Calculated properties

[LC-ωPBE-D3(BJ)/SMD//B3LYP-D4] reaction Si(OH)₃-OAl(OH)₂(H₂O) + HF (aqueous Si–O cleavage, Al silicate cluster model), 3 additional explicit H₂O, etchant at 1 mol L⁻¹, associative reaction path (remark: this method missed its lab check; includes the metal's uptake of water; the metal may hold too few waters; forms with a further bridge, which can be much lower, were left out): ΔG_TS1 relative to the sum of the isolated reactants (Si–F bond making, T = 25 °C) = 27.6 kJ/mol, ΔG of the first intermediate (adduct) vs. separated reactants at 25 °C = 20.1 kJ/mol
[r²SCAN+rVV10//rev-vdW-DF2] Ti(N(CH3)2)2Cl2 adsorbed on Al-terminated Al3Ti(110) precovered with 2.9 CH3CH(CH2)CH3 per nm², periodic surface cell of 1.4 square nanometres (remark: the search may have missed a lower arrangement of the layer; a rough estimate, and no saddle; the path's top lies elsewhere): energy barrier for the molecule to penetrate the adlayer, relative to the gas phase = 0.14 eV
[DFT (r2SCAN)] RuAl (Pm3̄m), interstitial O paired with Cu substituting for Ru, CsCl prototype, 108 atoms in the defect-free supercell (remark: not checked against measurements; the interaction reaches far, so further shells and periodic images may matter): maximum binding energy among the configurations examined (attraction positive) = 0.070 eV
[DD-RSH-CAM] zircon-type ZrSiO₄, Cu_{Si} (remark: this method missed its lab check): most positive stable charge = 1 e, lowest stable charge state = -3 e